Simulation summary

Task: estimate the r2SCAN result for ZrHfGe2O8 (I-4m2, No. 119).
Answer: lowest ω_opt(Γ) (< 0 if imaginary) 112.5 cm-1, direction-averaged lattice contribution to the thermal conductivity at room temperature 11.67 W m⁻¹ K⁻¹, κph(300 K) perpendicular to the c axis 11.26 W m⁻¹ K⁻¹, c-axis lattice thermal conductivity at room temperature 12.50 W m⁻¹ K⁻¹ and mean κ_lat of the monoisotopic crystal at room temperature 11.78 W m⁻¹ K⁻¹

Q: What does PBEsol give for Cu4PtTi (F-43m, No. 216) (applied [110]–[001] shear of +4.5%)?
A: The lowest ω_opt(Γ) (< 0 if imaginary) is 67.02 cm-1.

Task: estimate the HSE06 result for PbGaTi4 (P-6m2, No. 187).
Answer: lowest ω_opt(Γ) (< 0 if imaginary) 79.03 cm-1

Q: What does r2SCAN give for Cs2CaCd2S4 (C2/m)?
A: The lowest ω_opt(Γ) (< 0 if imaginary) is 40.84 cm-1, the ⟨ε∞⟩ is 4.251 and the static refractive index n(0) averaged over directions is 2.062.